Computed values

Ru2SrP2 (space group No. 139) / PBEsol+DMFT / largest lasting magnetic moment of any d shell in the paramagnetic regime: 0.072 Bohr magnetons / max. instantaneous d moment: 1.426 Bohr magnetons / mass enhancement m*/m: 1.081